Computed values

crystal & symmetry & method & result \\
\hline
KCdP$_{3}$ & P2$_{1}$2$_{1}$2$_{1}$, No. 19 & r²SCAN & magnetic moment 0.00 Bohr magnetons per atom \\
MgAl$_{2}$Te$_{4}$ (001) & Pmm2, No. 25 & r2SCAN+rVV10 & surface energy 0.38 J m-2 \\
Mo$_{8}$C$_{15}$O$_{8}$N$_{3}$Cl$_{16}$ & C2, No. 5 & r2SCAN+rVV10 & volume 15.9 Å^3/atom \\
Li$_{4}$Cu$_{3}$Ge$_{2}$C$_{6}$ & P3, No. 143 & r²SCAN & ρ 3.74 g/cc; E$_{coh}$ per atom 4.83 eV/atom; DOS(E$_{F}$) 0.16 per eV per atom \\
ReMnB$_{2}$ & Amm2, No. 38 & r²SCAN & E$_{f}$ -0.37 eV/atom \\
Sr$_{3}$Bi$_{2}$O$_{6}$ & R3c, No. 161 & r2SCANh & computed minimum direct band gap 3.81 eV; ρ 6.55 g/cc; decomposition energy (negative if stable) 161 meV per atom \\
Cd4As2Br3 & Pa-3 & r2SCAN+rVV10 & magnetic moment 0.00 Bohr magnetons per atom \\
YAP (yttrium orthoaluminate) & - & r²SCAN & magnetic moment 0.00 Bohr magnetons per atom \\